Relaxed structures from a DFT study of interstitial H near the interface of HfO2 on Si(001)

They can include metastable forms and reference structures, such as a clean host or a free molecule. Learned potentials proposed many of the starting structures, and made any amorphous part.

A periodic cell (H5Hf39O90Si104, charge -1), relaxed in r2SCAN:
238
Lattice="10.8885 0 0 0 10.8885 0 -0.3885 -0.5417 31.6355" pbc="T T T"
O 1.444 9.505 0.124
O 6.683 9.829 0.2
O 1.208 4.257 0.364
Si 7.725 8.556 0.435
Si 0.214 10.56 0.384
Si 2.418 3.177 0.616
Si 5.693 0.173 0.669
Si 5.943 5.013 0.74
Si 10.878 5.31 0.652
Si 2.535 8.415 0.691
Si 7.628 3.287 0.856
Si 1.254 1.415 1.71
Si 9.444 9.57 1.766
Si 1.241 6.896 1.918
Si 6.754 6.905 1.882
Si 4.062 9.737 1.87
Si 4.069 4.179 1.951
Si 9.391 4.201 2.058
Si 6.789 1.546 2.153
Si 2.616 0.14 3.202
Si 10.803 2.728 3.213
Si 10.749 8.249 3.241
Si 5.353 8.269 3.216
Si 8.198 0.072 3.265
Si 2.668 5.562 3.252
Si 5.302 2.815 3.41
Si 8.097 5.635 3.362
Si 1.289 4.138 4.558
Si 3.988 6.933 4.62
Si 1.251 9.636 4.566
Si 6.75 9.607 4.573
Si 3.935 1.429 4.678
Si 9.488 1.424 4.658
Si 6.7 4.223 4.668
Si 9.463 6.934 4.702
Si 5.355 0.051 5.951
Si 10.812 0.063 6.006
Si 2.597 2.81 6.002
Si 8.071 2.797 5.965
Si -0.064 5.496 5.957
Si 5.323 5.561 6.008
Si 2.595 8.265 5.953
Si 8.062 8.275 6.003
Si 6.697 1.424 7.326
Si 9.44 4.15 7.315
Si 1.266 6.869 7.337
Si 6.702 6.906 7.348
Si 3.981 9.591 7.314
Si 1.255 1.437 7.355
Si 3.967 4.167 7.357
Si 9.422 9.61 7.367
Si 2.622 0.06 8.669
Si 8.041 0.064 8.717
Si 5.327 2.775 8.693
Si 10.77 2.787 8.695
Si 2.604 5.508 8.728
Si 8.068 5.511 8.656
Si 5.312 8.229 8.696
Si 10.764 8.211 8.699
Si 6.71 4.158 10.013
Si 1.264 9.579 10.022
Si 3.944 1.406 10.052
Si 9.413 1.433 10.053
Si 1.23 4.127 10.08
Si 9.403 6.836 10.062
Si 3.985 6.856 10.077
Si 6.652 9.578 10.068
Si 5.269 0.041 11.422
Si -0.093 0.057 11.371
Si 2.583 2.744 11.436
Si 8.055 2.816 11.381
Si -0.135 5.477 11.443
Si 5.341 5.458 11.413
Si 2.598 8.214 11.4
Si 7.98 8.153 11.399
Si 9.387 9.557 12.617
Si 6.621 1.495 12.668
Si 1.226 1.385 12.826
Si 3.976 4.091 12.771
Si 9.391 4.121 12.827
Si 1.276 6.825 12.76
Si 6.654 6.782 12.843
Si 3.915 9.548 12.812
Si 8.006 0.09 13.843
Si 10.71 8.193 13.981
Si 2.663 5.453 14.137
Si 2.571 0.018 14.215
Si 5.308 2.747 14.181
Si -0.115 2.775 14.194
Si 8.01 5.407 14.248
Si 5.229 8.128 14.161
Si 6.691 9.626 15.171
Si 9.245 1.375 15.328
Si 9.49 6.801 15.431
Si 1.145 9.46 15.44
Si 3.996 1.335 15.589
Si 1.32 4.114 15.55
Si 6.616 4.065 15.68
Si 3.935 6.774 15.666
Si 8.11 8.357 16.439
Si 10.348 -0.244 16.541
Si 0.344 5.89 16.746
Si 1.985 7.655 16.678
Si 5.559 -0.014 16.787
Si 7.686 2.309 16.848
Si 2.919 2.966 16.912
Si 5.121 5.246 17.142
O 9.195 9.512 17.174
O 6.657 1.098 17.354
O 6.985 7.67 17.351
O 3.981 4.085 17.544
O 10.607 0.451 18.011
H 8.411 2.825 18.032
O 4.994 9.87 17.987
H 2.146 8.105 18.076
O -0.037 5.422 18.249
O 2.412 2.238 18.289
O 5.661 5.842 18.579
Hf 5.944 7.94 19.064
Hf 9.266 10.184 19.247
O 7.693 8.986 19.418
Hf 1.023 1.374 19.481
O 1.651 10.249 19.489
O 3.821 7.784 19.575
O 5.953 3.253 19.684
Hf 3.615 9.914 19.698
O 10.591 2.818 19.802
O 8.49 6.135 19.791
O 8.098 0.82 19.864
O 4.506 0.914 20.049
Hf 10.037 4.818 19.953
O 10.141 8.666 20.178
Hf 4.084 3.063 20.273
O 2.515 4.389 20.46
Hf 6.775 4.926 20.479
O 5.399 9.446 20.598
O 8.459 3.73 20.663
O 10.487 0.322 20.753
Hf 6.357 0.403 20.851
O 6.486 7.16 20.904
O 2.184 1.875 21.064
Hf 3.188 6.413 21.054
Hf 8.459 7.788 21.143
O 4.79 4.981 21.155
Hf 9.141 1.946 21.351
O 0.355 5.204 21.463
Hf 0.819 9.488 21.45
O 1.45 7.548 21.557
O 2.875 10.051 21.622
O 7.569 9.79 21.852
O 7.176 1.817 22.087
Hf 1.568 3.668 22.228
O 4.35 2.643 22.282
O 9.077 6.191 22.343
O 4.186 7.445 22.327
O 10.606 2.73 22.527
O 6.863 4.775 22.541
Hf 5.631 8.668 22.618
O 5.347 0.008 22.708
O 10.016 8.563 22.666
Hf 3.359 0.785 22.789
O 2.964 5.189 22.914
Hf 0.103 6.633 22.99
O 9.145 0.695 23.256
Hf 4.99 4.387 23.335
O 7.452 7.915 23.313
O 0.782 10.356 23.305
O 1.991 2.076 23.583
Hf 8.622 9.677 23.672
Hf 0.151 1.33 24.039
Hf 6.722 1.473 24.039
O 0.755 4.892 23.993
Hf 7.762 5.935 23.992
O 1.533 7.527 24.332
O 3.094 10.356 24.326
O 5.638 5.979 24.446
O 5.056 8.529 24.613
O 6.211 3.261 24.658
O 9.844 6.59 24.796
O 6.797 -0.379 24.868
O 4.714 1.321 24.879
Hf 2.564 5.741 24.936
O 3.671 4.028 25.083
O 8.501 4.401 25.126
Hf 1.496 9.394 25.215
O 0.178 2.747 25.459
O 8.17 1.609 25.583
O 8.969 9.46 25.597
Hf 4.686 10.278 25.603
O 0.639 0.284 25.747
Hf 10.422 4.658 25.73
O 7.528 6.872 25.906
Hf 5.563 7.216 26.127
O 3.572 6.662 26.442
Hf 4.361 2.674 26.488
O 1.309 5.469 26.475
Hf 7.54 3.331 26.645
Hf 9.314 7.611 26.567
O 3.021 9.25 26.55
Hf 7.766 -0.076 26.848
O 0.258 8.545 26.845
O 5.669 4.273 26.895
O 6.128 9.141 26.922
O 4.182 0.467 27.328
Hf 0.315 1.749 27.285
O 6.384 1.684 27.25
O 2.367 2.627 27.289
O 9.607 3.282 27.266
O 9.809 5.856 27.475
O 9.597 0.406 27.718
Hf 2.144 6.517 28.059
O 5.881 6.84 28.233
O 8.673 8.738 28.163
O 1.195 0.104 28.373
Hf 2.934 9.912 28.466
O 7.651 4.235 28.613
Hf 10.525 9.736 28.609
O 6.992 -0.2 28.823
O 4.556 2.863 28.753
Hf 5.681 4.883 28.85
O 3.516 5.259 28.779
Hf 9.929 4.466 28.985
O 1.808 8.303 28.964
Hf 6.56 8.665 29.026
Hf 5.239 0.898 29.087
O 0.371 2.835 29.058
Hf 2.385 3.512 29.121
O 1.022 5.229 29.114
O 4.713 9.426 29.293
H 3.372 0.553 29.531
O 7.519 7.608 30.518
O 10.158 10.21 30.506
O 2.688 2.506 30.79
O 5.421 4.831 30.807
O 9.715 5.047 30.893
O 5.147 0.661 31.077
H 7.609 2.34 31.098
H 2.813 7.163 31.199

A periodic cell (H5Hf39O90Si104, charge -1), relaxed in r2SCAN:
238
Lattice="10.8885 0 0 0 10.8885 0 -0.3885 -0.5417 31.6355" pbc="T T T"
O 1.216 4.182 0.256
O 1.254 9.602 0.304
H 9.713 1.049 0.393
Si 7.668 8.415 0.399
Si 5.372 10.72 0.422
Si 10.79 10.777 0.387
Si 2.408 3.086 0.559
Si -0.008 5.209 0.637
Si 7.472 3.183 0.729
Si 5.858 4.982 0.719
Si 2.265 8.403 0.662
Si 1.254 1.333 1.711
Si 9.343 9.506 1.726
Si 6.548 1.352 1.832
Si 9.323 4.037 1.914
Si 3.99 4.138 1.914
Si 1.135 6.803 1.929
Si 6.709 6.814 1.885
Si 3.926 9.521 1.864
Si 8.01 -0.009 3.113
Si 10.753 2.635 3.148
Si 2.587 0.05 3.175
Si 2.585 5.49 3.234
Si 5.286 8.148 3.208
Si 10.622 8.158 3.202
Si 5.225 2.678 3.268
Si 8.068 5.49 3.28
Si 9.363 1.328 4.524
Si 1.201 4.06 4.519
Si 1.171 9.543 4.496
Si 6.662 9.538 4.526
Si 3.895 1.338 4.633
Si 6.641 4.08 4.556
Si 3.916 6.829 4.604
Si 9.391 6.817 4.659
Si 5.303 -0.021 5.926
Si 10.71 -0.019 5.902
Si 2.535 2.726 5.937
Si 8.015 2.706 5.896
Si 5.276 5.435 5.931
Si 10.767 5.42 5.933
Si 2.525 8.193 5.906
Si 7.99 8.187 5.935
Si 6.657 1.348 7.286
Si 1.171 1.352 7.269
Si 3.913 4.075 7.301
Si 9.379 4.065 7.262
Si 1.215 6.797 7.3
Si 6.638 6.811 7.277
Si 3.915 9.519 7.267
Si 9.363 9.523 7.3
Si 2.555 -0.003 8.606
Si 5.285 2.704 8.647
Si 10.721 2.713 8.638
Si 8.02 5.444 8.601
Si 5.261 8.15 8.633
Si 8.005 -0.012 8.668
Si 2.568 5.437 8.676
Si 10.719 8.149 8.652
Si 3.894 1.337 9.995
Si 9.376 1.363 10.008
Si 1.19 4.058 10.022
Si 6.668 4.097 9.965
Si 3.945 6.791 10.03
Si 9.362 6.77 10.01
Si 1.221 9.519 9.977
Si 6.611 9.503 10.008
Si -0.121 0.004 11.332
Si 8.026 2.762 11.334
Si 5.234 -0.025 11.366
Si 2.551 2.689 11.384
Si 5.315 5.409 11.369
Si 10.728 5.422 11.391
Si 7.953 8.1 11.35
Si 2.569 8.165 11.354
Si 6.59 1.437 12.613
Si 9.363 9.503 12.577
Si 3.947 4.043 12.716
Si 1.249 6.78 12.713
Si 1.204 1.334 12.785
Si 9.374 4.069 12.782
Si 6.633 6.738 12.798
Si 3.891 9.495 12.777
Si 7.995 0.054 13.797
Si 10.696 8.153 13.949
Si 5.28 2.701 14.121
Si 2.654 5.423 14.084
Si 5.225 8.091 14.131
Si 2.551 -0.024 14.182
Si -0.119 2.735 14.159
Si 8.005 5.376 14.196
Si 6.693 9.598 15.138
Si 9.248 1.326 15.293
Si 9.48 6.767 15.404
Si 1.13 9.422 15.419
Si 1.322 4.096 15.505
Si 3.973 1.306 15.552
Si 6.605 4.024 15.596
Si 3.931 6.73 15.631
Si 8.118 8.341 16.418
Si 10.334 10.601 16.542
Si 5.562 -0.016 16.736
Si 0.348 5.865 16.713
Si 1.991 7.621 16.653
Si 7.69 2.293 16.781
Si 2.919 2.961 16.877
Si 5.151 5.202 17.091
O 9.186 9.485 17.181
O 6.644 1.107 17.319
O 6.98 7.644 17.305
O 4.037 4.018 17.555
O 5.01 9.883 17.941
O 10.595 0.422 18.005
H 8.387 2.838 17.972
H 2.169 8.052 18.057
O -0.001 5.408 18.222
O 2.357 2.314 18.269
O 5.743 5.75 18.518
Hf 5.983 7.987 19.019
Hf 9.237 10.22 19.29
Hf 1.005 1.387 19.447
O 7.728 8.969 19.379
O 1.681 10.283 19.515
O 3.917 7.874 19.556
Hf 3.685 9.986 19.683
O 10.582 2.828 19.766
O 8.582 6.132 19.816
O 8.096 0.889 19.859
O 4.342 1.047 19.908
O 5.987 3.001 20.009
Hf 10.121 4.846 19.962
Hf 3.954 3.155 20.195
O 10.126 8.729 20.277
Hf 6.84 4.941 20.426
O 2.492 4.542 20.467
O 5.5 9.708 20.596
O 8.515 3.762 20.65
O 6.529 7.114 20.726
O 10.497 0.363 20.763
Hf 6.259 0.875 20.752
O 4.826 5.045 21.033
O 2.098 1.953 21.051
Hf 3.349 6.602 21.121
Hf 8.395 7.838 21.151
Hf 9.222 1.992 21.371
O 0.364 5.263 21.528
Hf 0.87 9.563 21.456
O 1.533 7.63 21.55
O 2.962 10.052 21.609
O 7.639 9.886 21.852
O 7.321 1.92 22.163
O 4.059 2.866 22.224
Hf 1.678 3.795 22.273
O 4.432 7.657 22.31
O 9.152 6.336 22.383
O -0.208 2.811 22.542
O 6.912 4.937 22.471
O 5.254 0.452 22.616
Hf 3.209 0.847 22.729
Hf 5.712 9.102 22.741
O 10.201 8.722 22.824
O 3.051 5.419 22.917
Hf 0.177 6.749 22.983
O 1.093 -0.256 23.233
Hf 5.034 4.519 23.212
O 7.434 7.954 23.217
O 9.247 0.759 23.365
O 2.055 2.244 23.666
Hf 8.639 9.75 23.69
O 0.88 5.021 24.04
Hf 7.852 5.997 23.996
Hf 0.227 1.462 24.078
Hf 6.794 1.48 24.078
O 1.663 7.708 24.311
O 6.021 3.246 24.372
O 6.696 10.343 24.398
O 3.324 -0.27 24.464
O 5.739 5.988 24.495
O 4.985 8.584 24.737
O 9.943 6.631 24.804
Hf 2.635 5.972 24.938
O 3.685 4.219 25.083
O 8.559 4.407 25.188
Hf 1.683 9.553 25.252
O 0.272 2.842 25.528
O 5.135 1.335 25.569
O 8.011 1.507 25.731
O 8.895 9.608 25.667
O 0.75 0.376 25.774
Hf 10.528 4.783 25.753
O 7.663 7.033 25.811
Hf 4.796 10.269 25.889
Hf 5.691 7.253 26.091
Hf 4.387 2.978 26.422
O 1.425 5.641 26.526
O 3.676 6.821 26.473
Hf 9.423 7.753 26.541
O 0.378 8.648 26.672
Hf 7.807 3.279 26.831
O 3.075 9.49 26.769
O 5.947 4.178 26.881
O 6.247 9.196 27.018
Hf 8.028 -0.149 27.285
O 2.523 2.689 27.347
O 9.786 3.372 27.334
Hf 0.497 1.808 27.358
O 9.903 5.976 27.483
O 9.832 0.493 27.821
O 4.513 0.325 27.927
O 7.106 1.689 27.983
Hf 2.346 6.653 28.106
O 6.148 6.727 28.102
O 8.884 8.879 28.155
O 1.46 0.217 28.522
Hf -0.04 9.697 28.632
O 7.84 4.313 28.721
O 3.689 5.277 28.674
O 4.753 2.943 28.763
Hf 3.152 9.926 28.819
Hf 5.869 4.883 28.876
Hf 10.096 4.613 29.008
O 1.685 8.451 28.958
O 0.535 2.963 29.081
O 6.961 -0.447 29.164
Hf 2.509 3.612 29.169
O 1.207 5.356 29.161
O 4.429 8.454 29.222
Hf 6.416 8.473 29.18
Hf 5.663 1.157 29.273
O 10.229 10.043 30.391
O 7.524 7.376 30.506
O 4.442 -0.031 30.629
O 2.78 2.43 30.75
O 5.396 4.872 30.79
H 7.256 2.312 30.874
O 9.777 5.112 30.892
H 2.498 7.185 31.118
O 6.106 9.036 31.565

A periodic cell (H5Hf39O90Si104, net moment 1 μB), relaxed in r2SCAN:
238
Lattice="10.8885 0 0 0 10.8885 0 -0.3885 -0.5417 31.6355" pbc="T T T"
O 1.366 9.376 0.146
O 1.259 4.152 0.22
Si 7.638 8.414 0.424
Si 0.167 10.474 0.401
Si 5.409 10.764 0.522
Si 0.026 5.187 0.646
Si 2.331 3.026 0.73
Si 7.468 3.208 0.749
Si 5.858 5.026 0.74
Si 2.428 8.249 0.699
Si 9.344 9.486 1.72
Si 1.174 1.28 1.786
Si 6.59 1.376 1.911
Si 9.333 4.048 1.938
Si 4.001 4.121 1.938
Si 6.712 6.824 1.95
Si 3.946 9.529 1.915
Si 1.168 6.763 1.965
Si 2.564 0.016 3.235
Si 8.052 -0.003 3.156
Si 10.703 2.624 3.215
Si 10.651 8.155 3.217
Si 5.241 2.684 3.321
Si 2.6 5.456 3.285
Si 8.084 5.493 3.322
Si 5.291 8.148 3.271
Si 9.36 1.311 4.611
Si 1.208 4.033 4.563
Si 6.652 4.088 4.606
Si 1.168 9.52 4.561
Si 6.685 9.536 4.562
Si 3.89 1.339 4.664
Si 3.924 6.814 4.654
Si 9.407 6.822 4.688
Si 5.306 -0.023 5.947
Si 8.009 2.702 5.949
Si 10.718 -0.03 5.965
Si 2.54 2.712 5.986
Si 5.287 5.435 5.981
Si 10.776 5.416 5.959
Si 2.532 8.169 5.954
Si 8.006 8.184 5.972
Si 1.18 1.343 7.322
Si 6.647 1.344 7.327
Si 3.919 4.071 7.343
Si 9.384 4.065 7.296
Si 1.217 6.783 7.344
Si 6.651 6.813 7.319
Si 3.926 9.512 7.298
Si 9.364 9.516 7.351
Si 2.567 -0.013 8.64
Si 8.03 5.443 8.634
Si 8 -0.012 8.701
Si 5.284 2.699 8.685
Si 10.723 2.712 8.671
Si 2.574 5.432 8.713
Si 5.269 8.149 8.665
Si 10.722 8.138 8.688
Si 3.895 1.332 10.032
Si 9.372 1.365 10.038
Si 6.672 4.099 9.993
Si 9.367 6.767 10.049
Si 1.225 9.513 10.009
Si 6.611 9.505 10.045
Si 1.191 4.057 10.057
Si 3.949 6.792 10.062
Si -0.12 0.004 11.347
Si 5.233 -0.023 11.394
Si 2.552 2.686 11.408
Si 8.026 2.765 11.358
Si 5.318 5.41 11.389
Si 10.735 5.423 11.42
Si 7.955 8.1 11.373
Si 2.573 8.162 11.38
Si 6.585 1.444 12.635
Si 9.365 9.506 12.594
Si 3.952 4.04 12.734
Si 1.26 6.776 12.743
Si 1.202 1.333 12.805
Si 9.377 4.071 12.805
Si 6.635 6.739 12.819
Si 3.89 9.497 12.804
Si 7.995 0.06 13.794
Si 10.699 8.157 13.948
Si 5.276 2.704 14.137
Si 2.666 5.42 14.096
Si 5.226 8.091 14.145
Si 2.548 -0.018 14.197
Si -0.115 2.736 14.173
Si 8.005 5.38 14.207
Si 6.687 9.613 15.139
Si 9.238 1.333 15.293
Si 9.48 6.779 15.401
Si 1.121 9.429 15.424
Si 1.326 4.105 15.519
Si 3.969 1.314 15.574
Si 6.602 4.028 15.607
Si 3.933 6.729 15.647
Si 8.12 8.354 16.403
Si 10.325 -0.278 16.529
Si 1.987 7.63 16.647
Si 5.567 -0.003 16.738
Si 0.347 5.883 16.697
Si 7.687 2.299 16.78
Si 2.925 2.98 16.891
Si 5.158 5.208 17.099
O 9.177 9.5 17.192
O 6.644 1.114 17.346
O 6.994 7.657 17.316
O 4.05 4.021 17.619
O 10.584 0.441 18.003
H 8.389 2.844 17.97
O 5.018 9.898 17.963
H 2.159 8.069 18.051
O -0.018 5.424 18.212
O 2.374 2.354 18.316
O 5.759 5.766 18.532
Hf 5.981 8.009 18.997
Hf 9.213 10.24 19.271
Hf 0.977 1.396 19.424
O 7.708 8.991 19.397
O 1.666 10.302 19.519
O 3.909 7.902 19.551
Hf 3.672 10.001 19.667
O 10.56 2.838 19.777
O 8.564 6.16 19.826
O 8.071 0.902 19.884
O 4.293 1.074 19.935
Hf 10.1 4.86 19.927
O 5.947 3.019 20.017
Hf 3.903 3.185 20.099
O 10.11 8.752 20.261
O 2.457 4.571 20.442
Hf 6.817 4.977 20.407
O 8.48 3.78 20.622
O 5.475 9.754 20.615
Hf 6.223 0.945 20.744
O 6.511 7.156 20.747
O 10.475 0.381 20.768
O 4.794 5.085 21.001
O 2.052 1.969 21.052
Hf 3.304 6.628 21.075
Hf 8.389 7.855 21.147
Hf 9.201 2.022 21.353
Hf 0.838 9.58 21.438
O 0.33 5.26 21.515
O 1.488 7.643 21.531
O 2.926 10.072 21.612
O 7.629 9.867 21.875
O 7.305 1.963 22.175
O 3.998 2.923 22.177
Hf 1.665 3.801 22.245
O 4.398 7.657 22.299
O 9.116 6.325 22.395
O 6.873 4.935 22.475
O 5.246 0.506 22.619
O -0.228 2.82 22.556
Hf 3.211 0.883 22.675
Hf 5.701 9.087 22.692
O 10.147 8.709 22.803
O 2.994 5.478 22.869
Hf 0.135 6.746 22.951
Hf 4.969 4.564 23.136
O 1.025 -0.282 23.268
O 7.403 7.943 23.252
O 9.202 0.771 23.41
O 2.049 2.235 23.669
Hf 8.614 9.747 23.694
O 0.849 5.039 24.037
Hf 7.818 5.998 24.001
Hf 0.207 1.477 24.068
Hf 6.781 1.481 24.073
O 1.608 7.742 24.29
O 3.314 -0.266 24.438
O 5.841 3.211 24.375
O 6.661 10.348 24.388
O 5.728 5.949 24.527
O 4.978 8.545 24.725
O 9.917 6.629 24.815
O 3.599 4.276 24.938
Hf 2.587 6.037 24.892
O 8.511 4.388 25.229
Hf 1.654 9.594 25.189
O 0.264 2.854 25.542
O 5.158 1.274 25.559
Hf 10.499 4.784 25.742
O 8.837 9.591 25.695
O 0.761 0.412 25.785
O 7.962 1.503 25.773
Hf 4.815 10.231 25.834
O 7.653 7.007 25.859
Hf 4.368 2.994 26.142
Hf 5.68 7.231 26.096
O 1.398 5.651 26.503
O 3.653 6.799 26.471
Hf 9.429 7.756 26.546
O 0.351 8.715 26.674
O 3.077 9.457 26.72
Hf 7.791 3.264 26.884
O 5.836 4.013 26.986
O 6.23 9.171 27.037
Hf 8.02 -0.167 27.31
O 2.621 2.713 27.333
Hf 0.483 1.797 27.352
O 9.777 3.334 27.377
O 9.918 5.965 27.503
O 9.846 0.466 27.841
O 4.521 0.325 27.951
O 7.16 1.676 28.063
Hf 2.315 6.605 28.075
O 6.072 6.694 28.127
O 8.934 8.867 28.206
O 1.458 0.2 28.535
O 7.811 4.327 28.73
O 3.684 5.226 28.651
Hf -0.059 9.693 28.688
Hf 3.127 9.887 28.681
Hf 5.833 4.854 28.947
O 1.65 8.407 28.928
Hf 10.132 4.593 29.01
O 0.606 2.928 29.076
Hf 2.585 3.56 29.145
O 4.724 2.911 29.227
O 1.239 5.297 29.162
Hf 6.384 8.443 29.195
O 6.984 10.385 29.189
Hf 5.697 1.127 29.295
O 4.418 8.525 29.324
O 7.502 7.382 30.533
O 10.239 10.241 30.509
O 4.474 0.142 30.786
O 2.636 2.135 30.836
H 3.362 1.461 30.89
H 7.307 2.291 30.916
O 5.395 5.046 30.853
O 9.818 5.085 30.895
H 2.692 7.034 31.174
O 6.105 9.069 31.615

A periodic cell (H5Hf39O90Si104, net moment 1 μB), relaxed in r2SCAN:
238
Lattice="10.8885 0 0 0 10.8885 0 -0.3885 -0.5417 31.6355" pbc="T T T"
O 1.235 4.137 0.278
O 1.226 9.111 0.285
Si 7.694 8.41 0.361
Si 2.48 3.099 0.546
Si 5.429 10.736 0.463
Si 7.482 3.159 0.745
Si 5.893 4.977 0.724
Si 0.015 5.165 0.655
Si 2.452 8.107 0.728
Si 1.341 1.324 1.707
Si 9.304 9.446 1.78
Si 6.586 1.334 1.892
Si 9.339 4.001 1.924
Si 4.041 4.117 1.932
Si 6.77 6.802 1.888
Si 3.977 9.474 1.86
Si 1.181 6.68 2.017
Si 10.739 2.557 3.14
Si 2.621 -0.013 3.186
Si 8.022 -0.048 3.167
Si 5.325 8.102 3.224
Si 10.684 8.141 3.202
Si 5.254 2.656 3.301
Si 2.626 5.389 3.31
Si 8.1 5.46 3.296
Si 1.22 3.959 4.542
Si 1.201 9.512 4.526
Si 3.919 1.3 4.644
Si 9.384 1.274 4.566
Si 6.668 4.06 4.583
Si 3.952 6.784 4.629
Si 6.673 9.486 4.565
Si 9.428 6.792 4.66
Si 5.314 -0.061 5.949
Si 10.738 -0.059 5.939
Si 8.037 2.675 5.917
Si 10.792 5.369 5.93
Si 2.556 8.15 5.925
Si 2.555 2.659 5.973
Si 5.306 5.402 5.966
Si 8.021 8.144 5.956
Si 1.191 1.306 7.311
Si 6.672 1.315 7.301
Si 3.931 4.036 7.319
Si 9.397 4.036 7.279
Si 1.236 6.75 7.307
Si 6.665 6.778 7.306
Si 3.93 9.482 7.294
Si 9.382 9.484 7.325
Si 2.572 -0.046 8.641
Si 8.041 5.409 8.626
Si 8.019 -0.043 8.685
Si 5.302 2.669 8.667
Si 10.737 2.685 8.659
Si 2.586 5.401 8.693
Si 5.282 8.119 8.655
Si 10.739 8.104 8.666
Si 3.909 1.307 10.018
Si 9.386 1.337 10.024
Si 1.203 4.031 10.043
Si 6.681 4.066 9.985
Si 9.378 6.739 10.032
Si 3.958 6.761 10.047
Si 1.231 9.479 10
Si 6.624 9.478 10.03
Si -0.111 -0.024 11.346
Si 5.246 -0.05 11.389
Si 2.564 2.662 11.403
Si 8.036 2.734 11.354
Si 5.326 5.382 11.386
Si 10.742 5.395 11.414
Si 2.582 8.134 11.375
Si 7.966 8.073 11.367
Si 6.596 1.416 12.634
Si 9.37 9.482 12.593
Si 3.954 4.021 12.733
Si 1.257 6.758 12.734
Si 1.212 1.309 12.8
Si 9.381 4.046 12.801
Si 6.641 6.715 12.814
Si 3.898 9.472 12.797
Si 8 0.032 13.812
Si 10.704 8.138 13.965
Si 5.286 2.685 14.142
Si 2.66 5.402 14.101
Si 5.233 8.071 14.147
Si 2.557 -0.044 14.202
Si -0.111 2.712 14.172
Si 8.011 5.356 14.213
Si 6.692 9.584 15.155
Si 9.25 1.309 15.303
Si 9.478 6.758 15.415
Si 1.131 9.41 15.44
Si 1.32 4.083 15.519
Si 3.973 1.296 15.572
Si 6.607 4.014 15.616
Si 3.932 6.714 15.645
Si 8.118 8.33 16.438
Si 10.33 10.59 16.561
Si 0.344 5.857 16.72
Si 1.992 7.607 16.667
Si 5.564 -0.023 16.752
Si 7.696 2.283 16.793
Si 2.916 2.955 16.893
Si 5.148 5.195 17.109
O 9.182 9.475 17.201
O 6.652 1.094 17.33
O 6.977 7.634 17.323
O 4.035 4.009 17.575
O 10.573 0.429 18.019
H 8.398 2.824 17.982
O 5.008 9.883 17.96
H 2.169 8.035 18.072
O -0.021 5.412 18.228
O 2.341 2.324 18.286
O 5.727 5.755 18.537
Hf 5.964 7.998 19.024
Hf 9.205 10.243 19.305
O 7.697 8.989 19.391
Hf 0.974 1.408 19.456
O 1.662 10.305 19.53
O 3.902 7.898 19.57
Hf 3.668 10.01 19.698
O 10.55 2.846 19.774
O 8.554 6.154 19.83
O 8.061 0.912 19.884
O 4.317 1.072 19.916
O 5.958 3.024 20.028
Hf 10.091 4.866 19.966
Hf 3.922 3.179 20.192
O 10.096 8.753 20.289
Hf 6.812 4.962 20.445
O 2.463 4.568 20.47
O 5.475 9.742 20.625
O 8.484 3.784 20.664
O 6.5 7.135 20.744
O 10.468 0.387 20.772
Hf 6.225 0.912 20.775
O 4.796 5.074 21.048
O 2.068 1.978 21.06
Hf 3.326 6.637 21.131
Hf 8.364 7.864 21.162
Hf 9.188 2.016 21.383
O 0.331 5.298 21.53
Hf 0.848 9.593 21.461
O 1.508 7.658 21.562
O 2.942 10.075 21.623
O 7.622 9.901 21.864
O 7.285 1.951 22.197
O 4.028 2.892 22.226
Hf 1.645 3.828 22.27
O 4.404 7.688 22.331
O 9.117 6.36 22.4
O -0.239 2.85 22.541
O 6.875 4.932 22.502
O 5.216 0.481 22.646
Hf 3.17 0.877 22.738
O 10.18 8.753 22.835
Hf 5.687 9.134 22.755
O 3.012 5.456 22.919
Hf 0.142 6.787 22.983
O 1.077 -0.211 23.229
Hf 4.979 4.546 23.216
O 7.404 7.979 23.239
O 9.229 0.784 23.366
O 2.028 2.285 23.673
Hf 8.616 9.782 23.699
O 0.845 5.069 24.047
Hf 7.811 6.024 24
Hf 0.197 1.501 24.069
Hf 6.744 1.498 24.104
O 1.623 7.76 24.325
O 5.89 3.242 24.434
O 6.69 10.371 24.399
O 3.283 -0.221 24.505
O 5.701 6.018 24.498
O 9.91 6.678 24.822
O 4.953 8.626 24.765
Hf 2.594 6.024 24.937
O 3.633 4.278 25.075
O 8.527 4.437 25.196
Hf 1.65 9.598 25.265
O 0.238 2.887 25.519
O 5.137 1.32 25.65
O 7.987 1.551 25.739
O 8.855 9.63 25.688
O 0.678 0.406 25.764
Hf 10.5 4.827 25.753
O 7.624 7.044 25.837
Hf 4.718 10.28 25.951
Hf 5.651 7.274 26.091
Hf 4.402 3.036 26.37
O 1.388 5.691 26.533
O 3.642 6.853 26.484
Hf 9.369 7.775 26.55
O 0.333 8.694 26.702
Hf 7.796 3.322 26.848
O 3.01 9.509 26.815
O 5.942 4.244 26.881
O 6.216 9.223 27.048
Hf 7.984 -0.099 27.275
Hf 0.482 1.859 27.335
O 2.512 2.74 27.315
O 9.773 3.42 27.346
O 9.874 6.016 27.503
O 9.788 0.544 27.831
O 4.453 0.327 27.997
O 7.081 1.736 27.99
Hf 2.31 6.701 28.105
O 6.094 6.775 28.118
O 8.885 8.932 28.188
O 1.42 0.259 28.425
Hf -0.08 9.748 28.552
O 4.732 2.99 28.736
O 7.819 4.353 28.741
O 3.665 5.335 28.696
Hf 5.847 4.923 28.875
Hf 3.08 9.983 28.927
Hf 10.091 4.649 29.017
O 1.628 8.485 28.992
O 0.534 2.995 29.079
Hf 2.512 3.645 29.135
O 6.947 -0.402 29.165
O 1.189 5.391 29.167
Hf 6.367 8.524 29.175
Hf 5.633 1.201 29.273
O 4.39 8.524 29.294
O 7.518 7.388 30.47
O 10.416 10.227 30.456
O 4.535 0.052 30.712
O 2.806 2.444 30.722
O 5.394 4.858 30.802
H 2.026 -0.442 30.885
H 7.298 2.262 30.905
O 9.797 5.101 30.93
H 2.715 6.908 31.193
O 6.15 9.051 31.591
Si 0.667 10.146 31.57
